Calculated properties

At the HSE level, F on O's site next to Y on Zr's site in ZrSiO4 (space group I41/amd) (charge +1, spin 1/2, about C1 symmetry, nucleus: Zr with 8 O at 2.07 to 2.31 Å, 2.2 Å from the atom with the most spin) (remark: the isotropic part is numerically unsure by about 3 MHz; the isotropic part lacks core polarization) shows an isotropic ⁹¹Zr HFCC of 11.3 MHz. According to ωB97X-D3(BJ), the transition state of the gas-phase reaction MoCp2 + B(OH)(OSiH3)2 → MoH(OB(OSiH3)2)Cp2 (triplet path; second reactant: a molecular model of boron's hydroxyl; surface modeled: silica) has an imaginary frequency magnitude of 803 1/cm, a Hirshfeld fragment charge (first reactant) of 0.55 e and a net spin population (α − β) on the first reactant moiety of 1.88. At the ωB97M-V//ωB97X-D3(BJ) level, B(CH3)3 + Zn(C2H5)2 → B(CH2CH3)(CH3)2 + Zn(C2H5)(CH3) (gas-phase ligand exchange) (remark: not checked against measurements) shows a ΔG_rxn (100 °C, 1 bar) of -16.9 kJ mol⁻¹, a ΔG_rxn (200 °C, 1 bar) of -18.2 kJ mol⁻¹, a ΔG_rxn (300 °C, 1 bar) of -19.5 kJ mol⁻¹ and a ΔG_rxn (400 °C, 1 bar) of -21.0 kJ mol⁻¹. At the r2SCAN+rVV10 level, initially bare Si(111), with adatoms and rest atoms (2×2), after adsorbing 10.4 F per nm² (1.53 nm² cell) (remark: a rebuilt layer, which a real surface needn't reach) shows a number of back bonds broken in the simulation cell of 10. According to DD-PBE0 + transition-state theory with r2SCAN prefactors, H_i in a-In-Ga-O (In:Ga = 1:5) (simulation cell of 180 atoms, sample ID 4) (remark: a learned potential made the glass; the activation energy is too high, to judge by measurements) has a common logarithm of the defect's diffusion coefficient in cm² s⁻¹, charge state +1, 100 °C of -19.2. According to HSE06-D3(BJ)//r2SCAN+rVV10 with a ωB97M-V cluster correction, the etch step (*O)3Si(OH) + HF(g) + HF(g) → (*O)2SiF(OH) + *OH + HF(g) (HF breaking the Si-O back bond, with a second HF as the proton's relay) on α-quartz SiO2(10-10) with 7.6 vicinal silanols per nm² (1.31 nm² cell) (remark: r2SCAN+rVV10 missed its lab check on barriers; a better way to the gas may need less) has a maximum energy increase from any state to any later state along the reaction path, counting desorption of 2.61 eV. According to r2SCAN+rVV10, Mo(CO)6 adsorbed on the clean GaN(10-10) surface (molecularly adsorbed at 1.01 per nm²) has an E_def,surf of 1.13 eV, a molecular deformation energy on adsorption of 1.94 eV, an adsorbate-surface interaction energy E_int at the adsorbed geometry of -5.25 eV and a nonlocal correlation contribution to the adsorption energy (dispersion) of -0.70 eV. At the r2SCAN ΔSCF on HSE06 geometries level, an O atom (bonded to 2 Si at 1.61 to 1.63 Å with an angle of 159°; 2.3 Å from the defect's centre; 0.1 Å into the Si0.75Ge0.25 from the Si0.75Ge0.25/SiO2 interface at the channel's lower face) at a Si dangling bond (backed by two Ge and one O) with added S (charge 0; spin moment 1 μB; 0.8 Å into the amorphous SiO2 from the Si0.75Ge0.25/SiO2 interface at the channel's lower face) in a stack of HfO2/SiO2 bilayer on (001)-oriented Si0.75Ge0.25 epitaxially strained to the Si lattice (remark: atoms' shifts narrowly missed their lab check; one small model of the interface; the alloy is an ordered stand-in; the mean of any spin-split line) shows an O 1s chemical shift relative to the same atom in the absence of the defect of -0.61 eV. According to r2SCAN+rVV10, a 6-atom Re cluster on β-Si3N4(10-10) with 4.5 NH2 and 4.5 NH per nm² (lowest heaped or upright form) (remark: may include a change of the surface itself) has a min. d(Re–Re), intracluster of 2.37 Å, a shortest distance to a surface N atom of 2.25 Å, a cluster net charge from Bader analysis of -0.04 e, a Σm_Hirshfeld over the cluster atoms (spin only) of 1.6 μB and a cluster–support adhesion energy, E_adh (gas-phase cluster fixed in the adsorbed geometry as reference, positive for binding) of 5.97 eV. According to HSE06 on r2SCAN geometries, a Zn atom (bonded to 4 O; 3.86 Å from the defect) at an O vacancy (charge +2; the missing O was bonded to 2 In and 2 Zn; nearest metals Zn at 2.2 Å, In at 2.2 Å, Zn at 2.6 Å, In at 2.6 Å and Ga at 3.3 Å) in a-InGaZnO (In:Ga:Zn = 5:1:6) (remark: such values missed their lab check; a learned potential made the glass) has a ⁶⁷Zn C_Q of 15.6 MHz. At the LAK on r2SCAN geometries level, an H on metal at an O vacancy holding one H (charge +1) in a-InGaZnO (In:Ga:Zn = 1:4:1) (remark: such values missed their lab check, which had only other elements; a learned potential made the glass; some sites include a lasting rearrangement of the glass) shows a mean magnitude of the nuclear quadrupole coupling constant C_Q of ²H over the 3 sites bonded to 1 Ga and 1 Zn of 0.087 MHz and a mean magnitude of the nuclear quadrupole coupling constant C_Q of ²H over the 3 sites bonded to 1 In and 1 Ga of 0.071 MHz. At the HSE level, the silicon–arsenic complex (Si_B–As_B) in cubic boron arsenide (most favourable atomic arrangement for each defect charge) (remark: not checked against measurements) shows a change in charged-state formation energy at E_F = VBM, q = -1, hydrostatic ΔV/V = -1.5% of 414 meV, a change in charged-state formation energy at E_F = VBM, q = -1, hydrostatic ΔV/V = +1.5% of -406 meV, a strain-induced change in formation energy of the defect in charge state -1 with the Fermi level at the valence band maximum, most favourable orientation, (001) biaxial strain of -2% of 530 meV, a strain-induced change in formation energy of the defect in charge state -1 with the Fermi level at the valence band maximum, most favourable orientation, (001) biaxial strain of +2% of -1157 meV, a ΔE_form (-1% strain, uniaxial stress ∥ [110], q = -1, E_F at VBM, most stable orientation) of 77 meV and a ΔE_form (+1% strain, uniaxial stress ∥ [110], q = -1, E_F at VBM, most stable orientation) of -288 meV.